Simulation summary

Hf5 Si6 Ti1 [No. 5] by LAK (remark: doubtful: it includes the strain energy of another functional's geometry) -> alloy formation enthalpy from the Cmcm parent compounds TiSi and HfSi 11.98 meV/atom